Pt4NbV3 (I4/mmm) by PET-MAD-S 1.6 (machine-learned potential) → volume 14.6 Å³/atom
V2Al (Cmcm) by DFT-PBEsol → volume 13.6 Å³/atom
GdCoSi (P4/nmm, no. 129) by DFT-PBEsol → volume 17.1 Å³/atom
AuCu<sub>4</sub>In (F-43m, no. 216) by TM → volume 13.7 Å³/atom
Pt<sub>2</sub>GeSi (Fm-3m, no. 225) by MACE-MPA-0 (machine-learned potential) → volume 15.4 Å³/atom
Lu<sub>2</sub>NS (R3m, no. 160) by DFT-PBEsol → volume 15.9 Å³/atom
Cu2HgSnTe4 (I-42m) by r²SCAN+rVV10 → volume 29.7 Å³/atom
Ir<sub>4</sub>P<sub>4</sub>Te<sub>3</sub>S (R3, no. 146), ε<sub>biax</sub> = +3% in the (0001) plane by HISS → volume 18.1 Å³/atom